DFT results

| Compound | Symmetry | System | Functional | Remark | Result | expt. |
|---|---|---|---|---|---|---|
| ditungsten nitride | I4_1/amd, tetragonal | - | DFT-PBE | - | electronic density of states near the Fermi level (within about 0.2 eV) 0.563 states/eV per atom | - |
| aluminium tantalate | Cmc2_1, orthorhombic | +2.25% shear strain between [001] and [010] | DFT-PBEsol | - | ΔE vs. the undeformed cell 1.858 meV atom⁻¹; shear stress τ 2.229 GPa | - |
| BaP2Cr2O8 | P1, triclinic | - | PBE+U | - | V/N 15.3 Å³/atom | - |
| AlGa2As3 | P3m1, trigonal | -2.4% biaxial strain in the (10-10) plane, other dimensions held | DFT-PBE | without LO-TO splitting | highest-frequency Γ mode without LO–TO splitting 376 cm-1 | - |
| Cu6Sn5 | C2/c | -1.5% biaxial strain in the (001) plane | DFT (LDA) | - | electronic density of states near the Fermi level (within about 0.4 eV) 0.311 states/eV per atom; ΔE vs. the undeformed cell 4.634 meV atom⁻¹; average in-plane normal stress (+ tensile, − compressive) -2.882 GPa | - |
| Ge2BiSbS5 | Cm, monoclinic | - | HSE03 | - | computed direct band gap 0.420 eV | - |
| In2GaAlO6 | P-6m2 | - | HSE06@PBE | - | computed direct band gap 4.057 eV | - |
| ordered Cd0.25Zn0.75O | P-43m, cubic | - | DFT-PBEsol | - | Hill-averaged shear modulus GH 31.28 GPa; Young's modulus (Voigt–Reuss–Hill average) 87.02 GPa; stiffness matrix element C11 154.7 GPa; stiffness matrix element C12 122.7 GPa; stiffness matrix element C44 48.86 GPa | - |
| AlNi6Pd | P4/mmm, tetragonal | +0.8% biaxial strain in the (001) plane | DFT-PBEsol | - | a-axis lattice constant 3.590 Å; c-axis lattice parameter 6.996 Å; mass per unit volume 8.940 g/cc; ⟨dNN⟩ 2.489 Å; smallest first-neighbour distance of palladium 2.539 Å; longest Pd–neighbour distance in the first coordination sphere 2.541 Å | - |
| Sn4SSeTe2 | Pm | - | r²SCAN+rVV10 | - | V/N 29.1 Å³/atom | - |
| carborundum | P6_3/mmc, hexagonal | - | DFT-PBEsol | doubtful: it includes the strain energy of another functional's geometry | formation energy per atom 0.43 eV atom⁻¹ | SiC (phase not stated): formation enthalpy -65.3 kJ/mol (298 K) |
| SnMn6GeC2 | P4/mmm, tetragonal | - | DFT-PBE | - | a-axis lattice constant 3.839 Å; c-axis lattice parameter 7.684 Å; mass per unit volume 7.990 g/cc; ⟨dNN⟩ 2.073 Å | - |